Simulation summary

1. TiTaAl6 [C2/m], -1% biaxial strain in the (001) plane: optB88-vdW electronic density of states near the Fermi level (within about 0.2 eV) 0.318 states/eV per atom
2. CuMnP [P4/nmm, no. 129]: DFT-PBEsol electronic density of states near the Fermi level (within about 0.2 eV) 0.310 states/eV per atom, largest atomic spin magnetic moment 2.689 μB
3. AgCuAl [Imm2], +1% uniaxial strain along [001]: DFT-PBE electronic density of states near the Fermi level (within about 0.2 eV) 0.234 states/eV per atom, average Fermi velocity 10.89 10⁵ m/s, E_strained − E_unstrained 0.061 meV/atom, uniaxial normal stress (compression negative) 0.310 GPa
4. Ni3Au2Cd3 [Pmmm, no. 47], [100], [001] shear strain component = +3.38%: DFT-PBEsol electronic density of states near the Fermi level (within about 0.2 eV) 0.429 states/eV per atom
5. HfZr [P-6m2, no. 187], +3% biaxial strain parallel to (0001), zero out-of-plane strain: DFT-PBEsol electronic density of states near the Fermi level (within about 0.2 eV) 0.912 states/eV per atom, average Fermi velocity 3.179 10⁵ m/s, E_strained − E_unstrained 27.85 meV/atom, half-trace of the in-plane stress tensor (compression negative) 6.394 GPa
6. HgTe [P6_422, no. 181]: DFT-PBEsol (remark: doubtful) electronic density of states near the Fermi level (within about 0.2 eV) 0.046 states/eV per atom
7. SnGe9 [Imm2, no. 44]: DFT-PBE (remark: doubtful) electronic density of states near the Fermi level (within about 0.2 eV) 0.041 states/eV per atom
8. K2TaBiO6 [Pm, no. 6], in the K2TaNbO6 lattice: DFT-PBEsol electronic density of states near the Fermi level (within about 0.2 eV) 0.115 states/eV per atom
9. Hf3TiN4 [R-3m, no. 166], under biaxial strain of +2.4% in the (10-10) plane: DFT-PBEsol electronic density of states near the Fermi level (within about 0.2 eV) 0.327 states/eV per atom, E_strained − E_unstrained 20.84 meV/atom, half-trace of the in-plane stress tensor (compression negative) 12.20 GPa
10. TaNbCo6 [P-6m2, no. 187], under uniaxial strain of +1.5% in the [11-20] direction, other dimensions fixed: DFT-PBE electronic density of states near the Fermi level (within about 0.2 eV) 1.018 states/eV per atom, E_strained − E_unstrained 3.133 meV/atom, uniaxial normal stress (compression negative) 5.718 GPa
11. Fe [Fm-3m, no. 225]: LDA (VWN) (remark: doubtful) electronic density of states near the Fermi level (within about 0.2 eV) 1.607 states/eV per atom, average Fermi velocity 3.805 10⁵ m/s, intraband plasma frequency ω_p (isotropic average) 8.582 eV, mean ρ_0 × λ over crystal directions 3.067 10⁻¹⁶ Ω m² [measured: Fe (Im-3m): plasma energy 4.1 eV]
12. CrNiSe2 [P-3m1, no. 164], at p = 2.5 GPa: DFT-r2SCAN electronic density of states near the Fermi level (within about 0.2 eV) 0.286 states/eV per atom, average Fermi velocity 3.717 10⁵ m/s, spin polarisation of the electronic states near the Fermi level 93.67 %, largest atomic spin magnetic moment 3.158 μB
13. Ac2ZnSn [Fm-3m, no. 225]: DFT-PBEsol electronic density of states near the Fermi level (within about 0.2 eV) 0.874 states/eV per atom, average Fermi velocity 3.774 10⁵ m/s
14. calcite-type VBO3, under biaxial strain of +0.5% in the (0001) plane: DFT-PBE electronic density of states near the Fermi level (within about 0.2 eV) 0.437 states/eV per atom, spin polarisation of the electronic states near the Fermi level 100 %, largest atomic spin magnetic moment 1.601 μB, E_strained − E_unstrained 0.554 meV/atom, half-trace of the in-plane stress tensor (compression negative) 2.002 GPa
15. Cs2TaBiS6 [Fm-3m, no. 225]: DFT (LDA) electronic density of states near the Fermi level (within about 0.2 eV) 0.737 states/eV per atom
16. Ge3Si2C [P3m1]: RPBE electronic density of states near the Fermi level (within about 0.2 eV) 0.069 states/eV per atom
17. δ-WN [P-6m2], +2.4% biaxial strain in the (0001) plane: optB88-vdW electronic density of states near the Fermi level (within about 0.2 eV) 0.526 states/eV per atom, average Fermi velocity 6.752 10⁵ m/s, E_strained − E_unstrained 21.45 meV/atom, half-trace of the in-plane stress tensor (compression negative) 13.82 GPa
18. Ti3Nb [Imm2, no. 44]: DFT-PBE electronic density of states near the Fermi level (within about 0.2 eV) 1.303 states/eV per atom, average Fermi velocity 2.599 10⁵ m/s
19. Ge2Ga2Te5 [P-3m1, no. 164], +1.6% biaxial strain parallel to (0001), zero out-of-plane strain: rev-vdW-DF2 (remark: doubtful) electronic density of states near the Fermi level (within about 0.2 eV) 0.383 states/eV per atom, E_strained − E_unstrained 4.210 meV/atom
20. Fe3Co [R-3m, no. 166], uniaxial [11-20] strain of +1%: DFT-PBE (remark: doubtful) electronic density of states near the Fermi level (within about 0.2 eV) 1.545 states/eV per atom, spin polarisation of the electronic states near the Fermi level 13.03 %, E_strained − E_unstrained 0.775 meV/atom
21. AuCuSn2 [Pmma, no. 51]: DFT-PBE electronic density of states near the Fermi level (within about 0.2 eV) 0.349 states/eV per atom
22. Co2B [I4/mcm]: DFT (LDA) (remark: doubtful) electronic density of states near the Fermi level (within about 0.2 eV) 1.109 states/eV per atom
23. W2IrPt [Pmm2], -0.75% biaxial strain in the (100) plane: DFT-PBEsol electronic density of states near the Fermi level (within about 0.2 eV) 0.475 states/eV per atom, average Fermi velocity 5.283 10⁵ m/s, E_strained − E_unstrained 3.833 meV/atom, half-trace of the in-plane stress tensor (compression negative) -5.497 GPa
24. PdNiGe2 [Pmn2_1, no. 31]: DFT (LDA) electronic density of states near the Fermi level (within about 0.2 eV) 0.332 states/eV per atom
25. CoZnOTe [R3m, no. 160]: DFT-PBE electronic density of states near the Fermi level (within about 0.2 eV) 0.530 states/eV per atom, average Fermi velocity 2.261 10⁵ m/s
26. WMo3 [P2/m, no. 10], under biaxial strain of +1.5% in the (001) plane: DFT-PBEsol electronic density of states near the Fermi level (within about 0.2 eV) 0.578 states/eV per atom, E_strained − E_unstrained 9.658 meV/atom, half-trace of the in-plane stress tensor (compression negative) 6.844 GPa
27. Ge2Ga2Se5 [P-3m1, no. 164]: rev-vdW-DF2 electronic density of states near the Fermi level (within about 0.2 eV) 0.181 states/eV per atom
28. HfTiB2 [Pmc2_1, no. 26], uniaxial [100] strain of +1%: DFT-PBEsol electronic density of states near the Fermi level (within about 0.2 eV) 0.501 states/eV per atom, E_strained − E_unstrained 1.684 meV/atom, uniaxial normal stress (compression negative) 4.668 GPa
29. Nb3MoN4 [Pmm2, no. 25]: optB88-vdW electronic density of states near the Fermi level (within about 0.2 eV) 0.273 states/eV per atom
30. La2TiScO6 [R-3, no. 148]: DFT-PBEsol (remark: doubtful) electronic density of states near the Fermi level (within about 0.2 eV) 0.257 states/eV per atom, spin polarisation of the electronic states near the Fermi level 94.60 %
31. Hf2CN [P4/mmm, no. 123]: optB88-vdW electronic density of states near the Fermi level (within about 0.2 eV) 0.224 states/eV per atom, average Fermi velocity 8.862 10⁵ m/s
32. NbWTe3S, sheet: DFT-r2SCAN electronic density of states near the Fermi level (within about 0.2 eV) 0.620 states/eV per atom